| formula | space group | system | theory | remark | conduction band minimum below the vacuum level [eV] |
|---|---|---|---|---|---|
| ordered InP0.4As0.2Sb0.4 (11-20) | R3m | 8.7 Å film | HSE03 | - | 3.81 |
| BaHCl | - | (100) film, about 9 Å thick, with Pb for the outermost Ba | PBE+D3(BJ) | - | 2.79 |
| ordered GaTe0.5S0.5 | R3m | nanosheet, 2 layers | rev-vdW-DF2 | doubtful | 5.40 |
| ZrSnS4 | C2/m | nanosheet, 1 layer | rev-vdW-DF2 | - | 6.47 |
| Al2NP (11-20) | P3m1 | 8.6 Å film | HSE06 | - | 3.55 |
| diamond-cubic Ge | Fd-3m | (001) surface, 10.0 Å film, hydrogen-capped | PBEsol | - | 3.62 |
| ordered Ga0.5Al0.5P (11-20) | P3m1 | 3.8 Å film | PBE | - | 3.78 |
| PbSe | - | nanosheet | PBEsol | - | 3.28 |